DFT results

| Formula | Symmetry | System | Functional | Remark | Result |
|---|---|---|---|---|---|
| RuPdSi2 | Pmc2_1, no. 26 | - | HISS | - | cell volume per atom 14 Å³/atom |
| YTiSi | P4/nmm, no. 129 | - | revTPSS | - | near-Fermi-level density of states (DOS, window half-width ≈ 0.2 eV) 1.034 states/eV per atom |
| Te3SeO8 | C2, no. 5 | - | DFT-PBEsol | - | lowest zone-center optical phonon frequency (negative if imaginary) 60.11 1/cm |
| V2S3 | R-3c | at 6 GPa | GAM | - | cell volume per atom 15 Å³/atom |
| ordered CaCu2Se0.5S1.5 | Cm, no. 8 | - | DFT-PBEsol | - | computed E_gap 1.0 eV |
| YInAl2N4 | I-4 | +4.5% biaxial strain in the (001) plane | TPSS | - | computed minimum direct energy gap 1.755 eV |
| AgIn | Cmcm, no. 63 | - | DFT-HSE06 | - | cell volume per atom 21 Å³/atom |
| TiNb3 | P4/mmm, no. 123 | - | PET-OMAD-S (machine-learned potential) | - | heat of formation 0.0 eV atom⁻¹ |
| MgAl | P4/mmm | - | BEEF-vdW | - | cell volume per atom 19 Å³/atom |
| NaTlTe2 | P-6m2 | - | DFT-r2SCAN | - | crystal density 5.551 g/cm3; mean nearest-neighbor separation 3.102 Å; lattice constant a 5.026 Å; cell length c 6.600 Å; d_avg (Te site to first-shell neighbours) 2.861 Å |
| YAsTe | P4/nmm, no. 129 | at 4.5 GPa | DFT-PBEsol | without LO-TO splitting | maximum zone-center phonon frequency (no LO-TO splitting) 215 1/cm |
| LaTi5Al4 | P4/mmm, no. 123 | on the lattice of LaSc5Al4 | DFT-PBEsol | - | mean nearest-neighbor separation 2.903 Å; d_avg (Ti site to first-shell neighbours) 2.857 Å |